DFT (PBEsol) run on α-cristobalite SiO2(101) with 4.9 single silanols per nm², band of the bend of CH bonded to two C and Ir (mixed with the skeletal bend at CH bonded to two C and Ir; the 2nd highest in wavenumber of 5 such; one mode per cell) at the reacting site after the step O-H* + Ir(MeCp)(chd) → O-Ir(chd)* + MeCpH (chd = 1,3-cyclohexadiene), 1.6 nm² cell (remark: such values missed their lab check in r2SCAN+rVV10; the product may have lower forms) finished: harmonic wavenumber = 999 cm⁻¹
r2SCAN+rVV10 run on Ru(0001) (clean), band of the antisymmetric C-H stretch of CH3 bonded to C (6 modes per cell) at the reacting site after the step Cu(acac)2 → Cu(acac)* + acac*, A_cell = 1.0 nm² (remark: such values missed their lab check in r2SCAN+rVV10; the product may have lower forms) finished: intensity-weighted mean harmonic frequency = 3077 cm⁻¹, anharmonic vibrational frequency in the Morse approximation = 2935 cm⁻¹, harmonic frequency of the deuterated isotopologue (D replacing H) = 2276 cm⁻¹
r2SCAN+rVV10 run on bare Ir(111), gain peak (mostly the C-H stretch of CH bonded to two C and Ru) in the infrared difference spectrum (after less before, reacting groups only, field normal to the surface, 20 cm-1 line width) of the step Ru(EtCp)2 → C14H17Ru* + H* (Ru(EtCp)2 dissociates at a C-H bond of an ethyl's CH3), 1.0 nm² cell (remark: such values missed their lab check in r2SCAN+rVV10; the product may have lower forms) finished: harmonic wavenumber = 3228 cm⁻¹
DFT (PBEsol) run on amorphous InGaZnO4 with 6.9 OH per nm², band of the antisymmetric Si-O stretch of O bonded to Ga and Si (mixed with the Ga-O stretch of O bonded to Ga and Si; one mode per cell) at the reacting site after the step O-H* + O-SiH2(NHtBu)* → (O)2SiH2* + tBuNH2 (earlier: SiH2(NHtBu)2 binds at O-H and loses NHtBu as tBuNH2), 1.2 nm² cell (remark: such values missed their lab check in r2SCAN+rVV10; one small patch, and a learned potential made the glass; the product may have lower forms) finished: harmonic wavenumber = 948 cm⁻¹
DFT (PBEsol) run on hydroxylated α-Al2O3(0001), with 15.3 bridging OH per nm², band of the O-H stretch of hydrogen-bonded OH bonded to two Al (one mode per cell) at the reacting site after the step O-H* + RuCp2 → O-Ru(C5H5)* + CpH, 1.4 nm² cell (remark: such values missed their lab check in r2SCAN+rVV10; the product may have lower forms) finished: harmonic wavenumber = 3556 cm⁻¹
r2SCAN+rVV10 run on NH2/NH-terminated β-Si3N4(0001) (6.0 NH2 nm⁻², 6.0 NH nm⁻²), band of the less bonded N-H stretch of hydrogen-bonded NH2 bonded to Hf and Si (one mode per cell) at the reacting site after the step N-HfCl3* + NH3 → N-HfCl2(NH2)* + HCl (earlier: HfCl4 binds at N-H and loses Cl as HCl), A_cell = 1.5 nm² (remark: such values missed their lab check in r2SCAN+rVV10; the product may have lower forms) finished: harmonic wavenumber = 3517 cm⁻¹, harmonic frequency of the deuterated isotopologue (D replacing H) = 2580 cm⁻¹
DFT (r2SCAN) run on AlAs, vacancy–Be complex (V_As–Be_Al), charge +2, C3v symmetry, local vibrational mode: the 2nd highest of 2 found about its light atoms, in a phonon gap (remark: its lab check passed, but had no case like this) finished: harmonic wavenumber = 303 cm⁻¹, harmonic mode frequency ω (64-site supercell, Brillouin zone sampled at one point) = 301 cm⁻¹
rev-vdW-DF2 run on bare Mo(110), band of the antisymmetric deformation of CH3 bonded to three Mo (the higher in wavenumber of 2 such; one mode per cell) at the reacting site before the step Me* → CH2* + H* (earlier: Me is adsorbed alone), 1.1 nm² cell (remark: such values missed their lab check in r2SCAN+rVV10) finished: harmonic wavenumber = 1300 cm⁻¹
DFT (r2SCAN) run on cubic Y2O3 in Ia-3, #206, H–H complex (H_i–H_i), charge 0, C1 symmetry, local vibrational mode: the 5th highest of 6, a bend or wag of H across its bond to O (remark: the structure may be metastable in r2SCAN) finished: harmonic wavenumber = 928 cm⁻¹, harmonic frequency with both H atoms of the defect replaced by D = 680 cm⁻¹
DFT (PBEsol) run on (001) face of silicon (2×1 structure, rest of the surface covered with H), band of the bend of CH bonded to C and Si (the lower in wavenumber of 2 such; one mode per cell) at the reacting site after the step C2H2(g) → C2H2* (at the two atoms of one dimer (bare Si and bare Si)), A_cell = 2.4 nm² (remark: the product may have lower forms) finished: harmonic wavenumber = 676 cm⁻¹
PBEsol at r2SCAN's lattice run on wurtzite GaN in P63mc, Al on Ga's site next to interstitial Be, charge +2, Cs symmetry, local vibrational mode: the 3rd highest of 10 found about its light atoms (remark: further local modes may be missing) finished: harmonic wavenumber = 763 cm⁻¹
DFT (r2SCAN) run on BN in F-43m, interstitial H, charge 0, C3v symmetry, local vibrational mode: the only one, mainly a stretch of N-H (remark: rough, as the stretch pulls hard on its neighbours) finished: harmonic wavenumber = 2741 cm⁻¹, harmonic mode frequency ω (96-site supercell, Brillouin zone sampled at one point) = 2800 cm⁻¹, harmonic vibrational frequency of the deuterated defect (H → D) = 1981 cm⁻¹, ν̃_harm (¹⁴N → ¹⁵N at an N 1.06 Å from the defect H) = 2738 cm⁻¹
RPBE run on 2H-MoS2, O–Nb complex (O_S–Nb_Mo), 2H polytype, at the measured lattice, charge -1, Cs symmetry, local vibrational mode: the 2nd highest of 4 (remark: may lie within the host's longitudinal optical band) finished: harmonic wavenumber = 474 cm⁻¹
rev-vdW-DF2 run on zincblende ZnS(110) surface with one H2S adsorbed per surface Zn atom and 1/3 of the molecules dissociated to SH + H, band of the S-H stretch of hydrogen-bonded SH2 bonded to Zn (the higher in wavenumber of 2 such; one mode per cell) at the reacting site before the step S-H* + HfCl4 → S-HfCl3* + HCl, A_cell = 1.2 nm² finished: harmonic wavenumber = 2168 cm⁻¹
DFT (PBEsol) run on bare Rh(111), band of the C-C stretch of CH bonded to two C and Rh (mixed with the skeletal bend at Rh bonded to two C and 9 Rh; the 2nd highest in wavenumber of 3 such; one mode per cell) at the reacting site after the step RuCp2 → Ru(C5H5)* + C5H5*, 1.0 nm² cell (remark: such values missed their lab check in r2SCAN+rVV10; the product may have lower forms) finished: harmonic wavenumber = 977 cm⁻¹
r2SCAN+rVV10 run on H-terminated Ge(100)-(2×1) (one H per dimer atom), band of the C-C stretch of CH3 bonded to C (mixed with the rock of CH3 bonded to C; N-C stretch of CH2 bonded to C and N; the lower in wavenumber of 2 such; 3 modes per cell) at the reacting site after the step Ge-H* + Hf(NEtMe)4 → Ge-Hf(NEtMe)3* + HNEtMe, A_cell = 1.3 nm² (remark: the product may have lower forms) finished: intensity-weighted mean harmonic frequency = 900 cm⁻¹, harmonic frequency of the deuterated isotopologue (D replacing H) = 737 cm⁻¹